{"formula": "Hf3Ru4Al", "sg": "R-3m", "xc": "OFR2", "D(E) averaged from about 0.4 eV below to about 0.4 eV above EF [states/eV per atom]": 0.422}
{"formula": "NiAuSnSb", "case": "(11-20)-oriented slab, around 10 Å in thickness, indices relative to the ordered structure's axes", "xc": "HSEsol", "D(E) averaged from about 0.2 eV below to about 0.2 eV above EF [states/eV per atom]": 0.378}
{"formula": "Y2RuCo", "sg": "P4/mmm", "case": "cobalt-site manganese, 1-in-8 replacement", "xc": "DFT-r2SCAN", "remark": "doubtful: the cells may be in different spin or electronic states, so their differences needn't come from the stated change", "substitution energy E_sub [eV]": -1.61}
{"formula": "ordered InP0.6As0.4", "sg": "R-3m", "xc": "SevenNet-0 (machine-learned potential)", "E_f [eV per atom]": -0.05}
{"formula": "NbW3Mo", "sg": "Fmm2", "xc": "DFT-r2SCAN", "mean atomic volume [Å³/atom]": 16.2}
{"formula": "B20 RuGe", "sg": "P2_13", "case": "ruthenium-site silicon, 1-in-16 replacement", "xc": "DFT-r2SCAN", "lattice parameter along the a axis [Å]": 4.868, "mean dopant-site bond length (CN = 13) [Å]": 2.810, "change in cell volume per atom [%]": 0.827}
{"formula": "NbVMo6", "sg": "P4/mmm", "case": "molybdenum-site titanium (site 2 of 3), 1-in-24 replacement", "xc": "r2SCAN+SOC", "D(E) averaged from about 0.4 eV below to about 0.4 eV above EF [states/eV per atom]": 0.565}
{"formula": "fluorite-type CoSi2", "sg": "Fm-3m", "case": "W substituting for Si, 1 in 16", "xc": "DFT-r2SCAN", "substitution energy E_sub [eV]": 0.97}
{"formula": "Al2B4As3PSb2", "sg": "Cm", "xc": "revTPSS", "remark": "doubtful: it includes the strain energy of another functional's geometry", "E_f [eV per atom]": 0.10}
{"formula": "FePbO3", "sg": "R-3", "case": "atomically thin sheet, layer count 2", "xc": "rev-vdW-DF2", "remark": "doubtful", "cleaving energy [J m-2]": 0.22}
{"formula": "AgIn4", "sg": "I4/m", "xc": "DFT-PBEsol", "lattice parameter along the a axis [Å]": 6.899, "length of lattice vector c [Å]": 4.886, "crystallographic density Dx [g cm⁻³]": 8.099, "average nearest-neighbor distance [Å]": 2.985, "shortest interatomic distance [Å]": 2.985}
{"formula": "MoPt", "sg": "Pmma", "case": "(110) surface, 4.6 Å film", "xc": "HSEsol", "D(E) averaged from about 0.2 eV below to about 0.2 eV above EF [states/eV per atom]": 0.645}
{"formula": "Pd2AgSn2", "sg": "P-3m1", "xc": "PET-OMat-S (machine-learned potential)", "mean atomic volume [Å³/atom]": 20.4}
{"formula": "Zn2Si33C35", "sg": "P1", "case": "pair in the middle configuration", "xc": "HISS", "remark": "doubtful: it includes the strain energy of another functional's geometry", "pairwise interaction energy ΔE_int (positive = repulsive) [eV]": -0.130}
{"formula": "Sr2NH", "sg": "R-3m", "xc": "PBEsol+D3", "E_f [eV per atom]": -0.98}
{"formula": "BiSb5Te9", "sg": "P3m1", "xc": "SCAN+rVV10", "calculated E_LUMO − E_HOMO [eV]": 0.163}
{"formula": "Pt3In7", "sg": "Im-3m", "xc": "DFT (LDA)", "D(E) averaged from about 0.4 eV below to about 0.4 eV above EF [states/eV per atom]": 0.249}
{"formula": "ordered Zr0.25Ti0.75PtPd2", "sg": "I4/mmm", "xc": "DFT-HSE06", "E_f [eV per atom]": -0.92}
{"formula": "ordered BaMgSi0.25Ge0.75", "sg": "Pm", "xc": "DFT-r2SCAN", "ΘD (elastic) [K]": 238.4}
{"formula": "epsilon-Fe5Al8", "case": "iron-site gold (12-fold site), 1-in-10 replacement", "xc": "DFT-HSE06", "D(E) averaged from about 0.4 eV below to about 0.4 eV above EF [states/eV per atom]": 0.301, "near-EF spin polarization [%]": -15.49, "total magnetic moment per cell [μ_B]": 19.17, "highest spin magnetic moment among all atomic sites [μ_B]": 2.821}
{"formula": "Sr2Mg6Zn3(10-10)", "sg": "P-62m", "case": "14.7 Å thick film", "xc": "r2SCAN+D3(BJ)-ATM", "vacuum work function [eV]": 3.24}
{"formula": "Sc2VFeO6", "sg": "P2_1/c", "xc": "GAM", "calculated bandgap [eV]": 0.00}
{"formula": "Ca8CuNi3", "sg": "Pm", "xc": "DFT-r2SCAN", "average distance between Ni and its 2 nearest neighbours [Å]": 2.359, "average distance between Cu and its 2 nearest neighbours [Å]": 2.402}
{"formula": "CsAlSe2", "sg": "C2/c", "xc": "DFT-PBEsol", "mean atomic volume [Å³/atom]": 33.2}
{"formula": "ordered InP0.5Sb0.5(001)", "sg": "P2_1/m", "case": "10.8 Å thick film", "xc": "WC", "remark": "doubtful: it includes the strain energy of another functional's geometry", "γ_surf [J m-2]": 0.30}
{"formula": "MoCoGe4", "sg": "Pmc21", "case": "(010) surface, 16.1 Å film", "xc": "DFT-HSE06", "calculated bandgap [eV]": 0.00}
{"formula": "YCuS2", "sg": "P2_12_12_1", "case": "sulfur-site antimony (site 1 of 2), 1-in-16 replacement", "xc": "vdW-DF-C09", "remark": "doubtful: it includes the strain energy of another functional's geometry", "substitution energy E_sub [eV]": 3.67}
{"formula": "Mg9Si5", "sg": "P6_3/m", "case": "silicon-site gold (site 3 of 3), 1-in-10 replacement", "xc": "MACE-MPA-0 (machine-learned potential)", "substitution energy E_sub [eV]": -1.29}
{"formula": "Nb8Mo", "sg": "I4/mmm", "xc": "DFT-PBEsol", "remark": "without LO-TO splitting", "top zone-centre optical mode [cm-1]": 204}
{"formula": "TiTaW2Mo4", "sg": "R-3m", "xc": "DFT-r2SCAN", "E_f [eV per atom]": -0.13}
{"formula": "LuScO2", "sg": "R-3m", "case": "(11-20) surface, 6.9 Å film", "xc": "r2SCAN+rVV10", "vacuum work function [eV]": 2.68}
{"formula": "Hf3C", "sg": "P6_322", "xc": "DFT (LDA)", "remark": "doubtful: it includes the strain energy of another functional's geometry", "E_f [eV per atom]": -0.41}